| compound | space group | case | theory | result |
|---|---|---|---|---|
| KInTe2(211) slab | I4/mcm | outermost layer KIn, subsurface Te, from the bulk band edges | r2SCAN+rVV10 | ionization potential 4.82 eV |
| ScCoP(101) slab | Pnma | outermost layer ScP, subsurface Sc | r2SCAN meta-GGA | work function 3.04 eV |
| Ba5In4Te4S7 | Imm2 | neutral vacancy on the indium sublattice (V_In), site 4d at 0 0.3 0.63, In-rich | r2SCAN+rVV10 | unrelaxed formation energy 4.72 eV |
| ordered Mg0.4Hg0.2Zn0.4Se(1110) slab | I-4m2 | outermost layer Mg2HgZn2Se5, subsurface Mg2HgZn2Se5, from the bulk band edges | r2SCAN+rVV10 | electron affinity 4.40 eV |